Q: What does r²SCAN+rVV10 give for the etch step (*O)2Si(OH)2 + HF(g) → (*O)2SiF(OH) + H2O(g) (HF replacing OH) on amorphous SiO2 with 4.1 OH per nm² (at a site where one Si atom starts bonded to O at 1.60, O at 1.63, O at 1.64, O at 1.64 Å, 1.45 nm² cell) (remark: one patch of a glass that a learned potential made; one site of one small amorphous model; the surface is metastable, as it has a lower form)?
A: The ZPE correction to Ea (from the adsorbed state) is -0.04 eV, the ZPE correction to the transition-state energy (vs. separated reactants) is 0.03 eV, the change in zero-point energy on adsorption, before reaction is 0.07 eV and the zero-point vibrational energy correction to the overall reaction energy, separated reactants to separated products is 0.00 eV.

Q: What does r²SCAN+rVV10 give for the reaction SiH2Cl2(g) → SiHCl2* + H* (dissociative adsorption) at the two atoms of one dimer (bare Si and bare Si) on clean Si(001)-2×1 at an in-plane strain of +1.5% (surface supercell of 2.44 nm²)?
A: The zero-point vibrational contribution to the activation energy out of the adsorbed precursor state is -0.01 eV, the ZPE correction to the transition state energy, referenced to the separated reactants is -0.01 eV, the zero-point vibrational contribution to ΔE_ads in the pre-reaction state is 0.00 eV and the zero-point energy correction to the reaction energy from the separated reactants to the product is 0.02 eV.